Simulation summary

Task: estimate the optB88-vdW//rev-vdW-DF2 result for Ru(Me-amd)(CO) adsorbed on Ru(10-15) precovered with 11.8 O per nm² (1.35 nm² cell, Me-amd: N,N'-dimethylacetamidinate) (remark: the same calculation in rev-vdW-DF2 missed its lab check on clean surfaces; the search may have missed a lower arrangement of the layer; it binds differently on the clean surface).
Answer: adsorption energy relative to that on the clean surface (positive = destabilized) 2.18 eV

Q: What does RPBE//rev-vdW-DF2 give for CH3CH2I adsorbed on Mo(110) precovered with 1.7 PhEt per nm² (1.75 nm² cell, PhEt: ethylbenzene) (remark: the same calculation in rev-vdW-DF2 missed its lab check on clean surfaces; the search may have missed a lower arrangement of the layer; the clean surface's cell may differ in width)?
A: The adsorption energy relative to that on the clean surface (positive = destabilized) is 0.32 eV.

Task: estimate the optB88-vdW//rev-vdW-DF2 result for Rh(EtCp)(chd) adsorbed on Rh(211) precovered with 7.9 NH per nm² (1.78 nm² cell, chd: 1,3-cyclohexadiene) (remark: the same calculation in rev-vdW-DF2 missed its lab check on clean surfaces; an adsorbate's ring lies on the surface, and has nearly left its metal; it binds differently on the clean surface).
Answer: adsorption energy relative to that on the clean surface (positive = destabilized) 2.37 eV

Q: What does r2SCAN+rVV10//rev-vdW-DF2 give for HCO adsorbed on Ir(211) precovered with 1.6 hfac per nm² (1.82 nm² cell, hfac: hexafluoroacetylacetonate) (remark: the same calculation in rev-vdW-DF2 missed its lab check on clean surfaces; the clean surface's cell may differ in width)?
A: The adsorption energy relative to that on the clean surface (positive = destabilized) is -0.01 eV.